Within LAK, AlMnV (I4mm, No. 107) (remark: doubtful: it includes the strain energy of another functional's geometry) is found to have a formation energy of 0.0 eV per atom.